Computed values

We ran r²SCAN on a Zn atom (bonded to 5 O at 1.94 to 2.16 Å) in amorphous mixed oxide of indium, gallium and zinc in the atomic proportions 2:1:3 (pristine, quenched model 6) (remark: such values missed their lab check; a learned potential made the glass) and found that its quadrupole coupling C_Q of ⁶⁷Zn is -14.5 MHz and its field-gradient asymmetry η is 0.83.
When a Zn atom (bonded to 3 O; to 4 O without the defect; 2.40 Å from the defect) at an O vacancy (charge 0; the missing O was bonded to 2 Ga and 1 Zn; nearest metals Ga at 1.5 Å, Ga at 1.6 Å, Zn at 2.4 Å, Ga at 3.3 Å and Zn at 3.5 Å) in amorphous mixed oxide of indium, gallium and zinc in the atomic proportions 1:3:6 is calculated with HSE06 on r²SCAN geometries (remark: such values missed their lab check; a learned potential made the glass), the quadrupole coupling C_Q of ⁶⁷Zn is 54.9 MHz.
When a Zn atom (bonded to 4 O; to 5 O without the defect; 2.57 Å from the defect) at an O vacancy holding two H (charge 0; as two H on metals; the missing O was bonded to 1 In, 1 Ga and 2 Zn; nearest metals Ga at 1.8 Å, Zn at 2.1 Å, In at 2.4 Å, Zn at 2.6 Å and Ga at 3.3 Å) in amorphous mixed oxide of indium, gallium and zinc in the atomic proportions 1:1:4 is calculated with r²SCAN (remark: such values missed their lab check; a learned potential made the glass), the quadrupole coupling C_Q of ⁶⁷Zn is 20.4 MHz and the field-gradient asymmetry η is 0.21.
When a Zn atom (bonded to 4 O; to 5 O without the defect; 2.27 Å from the defect) at an O vacancy holding one H (charge +1; as H on metal; the missing O was bonded to 2 Ga and 2 Zn; nearest metals Zn at 1.7 Å, Ga at 1.9 Å, Ga at 2.3 Å, Zn at 2.4 Å and Ga at 3.4 Å) in amorphous In-Ga-Zn oxide (In:Ga:Zn = 1:3:2) is calculated with LAK on r²SCAN geometries (remark: such values missed their lab check; a learned potential made the glass), the quadrupole coupling C_Q of ⁶⁷Zn is -16.0 MHz.
When a Zn atom (bonded to 4 O; 3.73 Å from the defect) at an O vacancy with one H 4.4 Å away (charge +1; as H on metal; the missing O was bonded to 2 Ga and 1 Zn; the metals nearest to the vacant site are Ga at 1.8 Å, Ga at 2.0 Å, Zn at 2.7 Å, Zn at 2.9 Å and Zn at 3.2 Å) in InGaZnO4 (amorphous, quench rate = 3 K/ps) is calculated with r²SCAN (remark: such values missed their lab check; a learned potential made the glass), the quadrupole coupling C_Q of ⁶⁷Zn is -21.9 MHz and the field-gradient asymmetry η is 0.23.
We ran r²SCAN on a Zn atom (bonded to 3 O; to 4 O without the defect; 2.93 Å from the defect) at an O vacancy (charge +2; the missing O was bonded to 1 Ga and 2 Zn; nearest metals Ga at 2.3 Å, Zn at 2.4 Å, Zn at 2.9 Å, Ga at 2.9 Å and Ga at 3.1 Å) in amorphous Ga-Zn oxide (Ga:Zn = 1:1) (remark: such values missed their lab check; a learned potential made the glass) and found that its quadrupole coupling C_Q of ⁶⁷Zn is 49.3 MHz and its field-gradient asymmetry η is 0.64.
When a Zn atom (with a share of the trapped electrons; neighbours O at 2.03, 2.09 and 2.11 Å; nearest metal Zn at 2.42 Å; 4.84 Å from the defect) at an O vacancy holding one H (charge -1; as H on metal; the missing O was bonded to 3 In and 2 Zn; nearest metals In at 1.8 Å, Zn at 2.1 Å, In at 2.3 Å, In at 2.8 Å and Zn at 2.9 Å) in amorphous In-Zn oxide (In:Zn = 1:2) is calculated with LAK on r²SCAN geometries (remark: such values missed their lab check; a learned potential made the glass; it may ionize in a larger cell; metals trap two of the electrons, and in HSE06 such forms are almost never as stable as charge +1), the quadrupole coupling C_Q of ⁶⁷Zn is 17.0 MHz and the field-gradient asymmetry η is 0.73.
When a Zn atom (bonded to 4 O; 3.66 Å from the defect) at interstitial H (charge -1; as H on metal; nearest metals Zn at 1.6 Å, Ga at 1.7 Å, Ga at 3.5 Å, In at 3.5 Å and In at 3.6 Å) in amorphous mixed oxide of indium, gallium and zinc in the atomic proportions 1:1:2 is calculated with LAK on r²SCAN geometries (remark: such values missed their lab check; a learned potential made the glass; usually not the lowest form at this charge), the quadrupole coupling C_Q of ⁶⁷Zn is 37.7 MHz.
When a Zn atom (bonded to 4 O at 1.93 to 2.15 Å) in Ga-Zn-O in the amorphous phase (Ga:Zn at. ratio 1:5) (pristine, quenched model 4) is calculated with HSE06 on r²SCAN geometries (remark: such values missed their lab check; a learned potential made the glass), the quadrupole coupling C_Q of ⁶⁷Zn is -21.3 MHz.
When a Zn atom (bonded to 4 O at 1.89 to 1.98 Å) in In-Zn-O in the amorphous phase (In:Zn at. ratio 1:1) (pristine, quenched model 7) is calculated with r²SCAN (remark: such values missed their lab check; a learned potential made the glass; the sign means little, as η is near 1), the quadrupole coupling C_Q of ⁶⁷Zn is -13.1 MHz and the field-gradient asymmetry η is 0.93.
We ran LAK on r²SCAN geometries on a Zn atom (bonded to 4 O; 1.90 Å from the defect) at an O vacancy holding one H (charge +1; as H on metal; the missing O was bonded to 4 Zn; nearest metals Zn at 1.9 Å, Zn at 2.0 Å, Zn at 2.1 Å, Zn at 3.1 Å and Zn at 3.1 Å) in In-Zn-O in the amorphous phase (In:Zn at. ratio 1:5) (remark: such values missed their lab check; a learned potential made the glass) and found that its quadrupole coupling C_Q of ⁶⁷Zn is 17.8 MHz.
When a Zn atom (bonded to 4 O; 2.65 Å from the defect) at an O vacancy with one H 3.1 Å away (charge -1; as H on metal; the missing O was bonded to 1 Ga and 2 Zn; the metals nearest to the vacant site are Zn at 1.6 Å, Ga at 1.6 Å, Zn at 2.2 Å, Zn at 2.6 Å and In at 3.3 Å) in amorphous mixed oxide of indium, gallium and zinc in the atomic proportions 2:1:1 is calculated with r²SCAN (remark: such values missed their lab check; a learned potential made the glass; the structure isn't a minimum in HSE06; it may ionize in a larger cell; metals trap two of the electrons, and in HSE06 such forms are almost never as stable as charge +1), the quadrupole coupling C_Q of ⁶⁷Zn is 39.8 MHz and the field-gradient asymmetry η is 0.70.
We ran HSE06 on r²SCAN geometries on a Zn atom (bonded to 4 O at 1.86 to 2.04 Å) in Ga-Zn-O in the amorphous phase (Ga:Zn at. ratio 2:1) (pristine, quenched model 6) (remark: such values missed their lab check; a learned potential made the glass) and found that its quadrupole coupling C_Q of ⁶⁷Zn is 23.7 MHz.
We ran r²SCAN on a Zn atom (bonded to 3 O and 1 H; to 4 O without the defect; 1.68 Å from the defect) at interstitial H (charge -1; as H on metal; nearest metals Ga at 1.7 Å, Zn at 1.7 Å, Ga at 2.6 Å, Zn at 2.9 Å and Zn at 3.3 Å) in Ga-Zn-O in the amorphous phase (Ga:Zn at. ratio 1:2) (remark: such values missed their lab check; a learned potential made the glass; usually not the lowest form at this charge) and found that its quadrupole coupling C_Q of ⁶⁷Zn is -18.8 MHz and its field-gradient asymmetry η is 0.32.
We ran r²SCAN on a Zn atom (bonded to 4 O at 1.92 to 2.13 Å) in amorphous Ga-Zn oxide (Ga:Zn = 5:1) (defect-free, quenched sample 6) (remark: such values missed their lab check; a learned potential made the glass) and found that its quadrupole coupling C_Q of ⁶⁷Zn is 23.4 MHz and its field-gradient asymmetry η is 0.74.
When a Zn atom (bonded to 3 O; to 4 O without the defect; 1.77 Å from the defect) at an O vacancy with one H 4.1 Å away (charge -1; as H on metal; the missing O was bonded to 1 In and 3 Zn; the metals nearest to the vacant site are In at 1.4 Å, Zn at 1.8 Å, Zn at 2.1 Å, Zn at 2.7 Å and Zn at 3.3 Å) in In-Zn-O in the amorphous phase (In:Zn at. ratio 1:3) is calculated with r²SCAN (remark: such values missed their lab check; a learned potential made the glass; it may ionize in a larger cell; metals trap two of the electrons, and in HSE06 such forms are almost never as stable as charge +1; the sign means little, as η is near 1), the quadrupole coupling C_Q of ⁶⁷Zn is -15.2 MHz and the field-gradient asymmetry η is 0.97.